First-principles data

orthorhombic Mg5PdAu6 (space group Immm, #71) was studied in r²SCAN, where its unscreened Drude plasma energy equals 6.92 eV, its smallest principal Drude plasma energy ħω_p equals 6.52 eV, its localized surface plasmon resonance quality factor −ε1/ε2 at 633 nm equals 1.1, its absorptance averaged over the solar spectrum in the opaque limit equals 20 %, its fraction of daylight transmitted by a 10-nm-thick film equals 26 % and its hyperbolic bandwidth equals 0.00 eV. Within r²SCAN, tetragonal Zr2VPtN (space group P4/mmm, #123) is found to have an unscreened Drude plasma energy of 3.00 eV, a smallest principal Drude plasma energy ħω_p of 1.13 eV, a lowest plasmon excitation energy of 13.11 eV, an absorptance averaged over the solar spectrum in the opaque limit of 47 %, a fraction of daylight transmitted by a 10-nm-thick film of 21 % and a hyperbolic bandwidth of 0.00 eV. orthorhombic CaPd5Ge2 (space group Immm, #71) was studied in r²SCAN, where its unscreened Drude plasma energy equals 4.29 eV, its smallest principal Drude plasma energy ħω_p equals 3.15 eV, its lowest plasmon excitation energy equals 13.60 eV, its localized surface plasmon resonance quality factor −ε1/ε2 at 633 nm equals 0.26, its absorptance averaged over the solar spectrum in the opaque limit equals 38 % and its fraction of daylight transmitted by a 10-nm-thick film equals 25 %. orthorhombic Sm3Ir2Si2 (space group Cmcm, #63) was studied in r²SCAN, where its unscreened Drude plasma energy equals 2.69 eV, its smallest principal Drude plasma energy ħω_p equals 1.85 eV, its lowest plasmon excitation energy equals 15.72 eV, its absorptance averaged over the solar spectrum in the opaque limit equals 48 %, its fraction of daylight transmitted by a 10-nm-thick film equals 27 % and its hyperbolic bandwidth equals 0.00 eV. Within r²SCAN, monoclinic Ca2Zn3Ga (space group Cm, #8) is found to have an unscreened Drude plasma energy of 4.16 eV, a smallest principal Drude plasma energy ħω_p of 3.14 eV, a lowest plasmon excitation energy of 12.45 eV, a localized surface plasmon resonance quality factor −ε1/ε2 at 633 nm of 0.26, an absorptance averaged over the solar spectrum in the opaque limit of 36 % and a fraction of daylight transmitted by a 10-nm-thick film of 22 %. Within r²SCAN, CaPt2AlSi (space group I-4m2) is found to have an unscreened Drude plasma energy of 5.95 eV, a smallest principal Drude plasma energy ħω_p of 4.18 eV, a lowest plasmon excitation energy of 15.80 eV, a localized surface plasmon resonance quality factor −ε1/ε2 at 633 nm of 1.1, an absorptance averaged over the solar spectrum in the opaque limit of 29 % and a fraction of daylight transmitted by a 10-nm-thick film of 34 %. hexagonal Zr3C2Sb (space group P63/mmc, #194) was studied in r²SCAN, where its unscreened Drude plasma energy equals 4.70 eV, its smallest principal Drude plasma energy ħω_p equals 3.07 eV, its lowest plasmon excitation energy equals 18.90 eV, its localized surface plasmon resonance quality factor −ε1/ε2 at 633 nm equals 0.35, its absorptance averaged over the solar spectrum in the opaque limit equals 42 % and its fraction of daylight transmitted by a 10-nm-thick film equals 34 %. hexagonal La3RhIrPtSn3 (space group P-6, #174) was studied in r²SCAN, where its unscreened Drude plasma energy equals 2.90 eV, its smallest principal Drude plasma energy ħω_p equals 2.65 eV, its lowest plasmon excitation energy equals 13.72 eV, its absorptance averaged over the solar spectrum in the opaque limit equals 50 %, its fraction of daylight transmitted by a 10-nm-thick film equals 25 % and its hyperbolic bandwidth equals 0.00 eV. BaCuSi2 (space group Pmmn) was studied in r²SCAN, where its unscreened Drude plasma energy equals 3.69 eV, its smallest principal Drude plasma energy ħω_p equals 0.84 eV, its lowest plasmon excitation energy equals 12.00 eV, its absorptance averaged over the solar spectrum in the opaque limit equals 53 %, its fraction of daylight transmitted by a 10-nm-thick film equals 26 % and its hyperbolic bandwidth equals 0.51 eV. Within r2SCAN+rVV10, monoclinic CaY5As6 (space group C2/m, #12) is found to have an unscreened Drude plasma energy of 2.82 eV, a lowest plasmon excitation energy of 10.86 eV, an absorptance averaged over the solar spectrum in the opaque limit of 64 %, a fraction of daylight transmitted by a 10-nm-thick film of 50 %, a hyperbolic bandwidth of 0.00 eV and an avg. Im ε_inter for λ from 800 to 2500 nm of 11. Within r²SCAN, YSc2NiCu2Al3 (space group Amm2) is found to have an unscreened Drude plasma energy of 4.16 eV, a smallest principal Drude plasma energy ħω_p of 3.74 eV, a lowest plasmon excitation energy of 14.59 eV, a localized surface plasmon resonance quality factor −ε1/ε2 at 633 nm of 0.07, an absorptance averaged over the solar spectrum in the opaque limit of 42 % and a fraction of daylight transmitted by a 10-nm-thick film of 27 %. U2Co3Ge (space group P63/mmc) was studied in r²SCAN, where its unscreened Drude plasma energy equals 2.80 eV, its smallest principal Drude plasma energy ħω_p equals 2.09 eV, its lowest plasmon excitation energy equals 17.31 eV, its absorptance averaged over the solar spectrum in the opaque limit equals 38 %, its fraction of daylight transmitted by a 10-nm-thick film equals 13 % and its hyperbolic bandwidth equals 0.00 eV. Within r²SCAN, tetragonal SrPdAgGa2 (space group P4/nmm, #129) is found to have an unscreened Drude plasma energy of 5.46 eV, a smallest principal Drude plasma energy ħω_p of 3.96 eV, a lowest plasmon excitation energy of 11.73 eV, a localized surface plasmon resonance quality factor −ε1/ε2 at 633 nm of 1.4, an absorptance averaged over the solar spectrum in the opaque limit of 27 % and a fraction of daylight transmitted by a 10-nm-thick film of 39 %. Within r²SCAN, orthorhombic ScTi2N3 (space group Immm, #71) is found to have an unscreened Drude plasma energy of 6.08 eV, a smallest principal Drude plasma energy ħω_p of 5.30 eV, a lowest plasmon excitation energy of 2.18 eV, a width of the transparent region above the plasmon frequency of 0.00 eV, a localized surface plasmon resonance quality factor −ε1/ε2 at 633 nm of 2.3 and an absorptance averaged over the solar spectrum in the opaque limit of 35 %. orthorhombic Mn3Al (space group Pmmm, #47) was studied in r²SCAN, where its unscreened Drude plasma energy equals 2.63 eV, its smallest principal Drude plasma energy ħω_p equals 1.41 eV, its lowest plasmon excitation energy equals 15.84 eV, its localized surface plasmon resonance quality factor −ε1/ε2 at 633 nm equals 0.07, its absorptance averaged over the solar spectrum in the opaque limit equals 42 % and its fraction of daylight transmitted by a 10-nm-thick film equals 22 %. Ag5In (space group Cmmm) was studied in r²SCAN, where its unscreened Drude plasma energy equals 8.12 eV, its smallest principal Drude plasma energy ħω_p equals 7.86 eV, its localized surface plasmon resonance quality factor −ε1/ε2 at 633 nm equals 3.5, its absorptance averaged over the solar spectrum in the opaque limit equals 14 %, its fraction of daylight transmitted by a 10-nm-thick film equals 44 % and its hyperbolic bandwidth equals 0.00 eV.